Simulation summary

## orthorhombic MoRuScMgBa4O12 (space group Pmmn)
r2SCAN+U+rVV10 results
E(lowest collinear) − E(spin spiral): 2.3 meV per magnetic atom
spin-spiral rotation angle per unit length: 180 ° per nm
spin-spiral period: 20 Å
canting angle from collinear alignment of the spin spiral's closest spins that rotate relative to each other: 77 °

## tetragonal W3CuY4Ba8O24 (space group I4/mmm)
r2SCAN+U results
E(lowest collinear) − E(spin spiral): 0.0 meV per magnetic atom
fraction of the spin-twist energy cost canceled by competing exchange interactions: 100 %
canting angle from collinear alignment of the spin spiral's closest spins that rotate relative to each other: 0.00 °
spin-spiral rotation angle per unit length: 0 ° per nm